DFT results

- Bi4GeS7 [Cm, monoclinic]: r²SCAN+rVV10 energy separation between the two highest valence bands 0.37 eV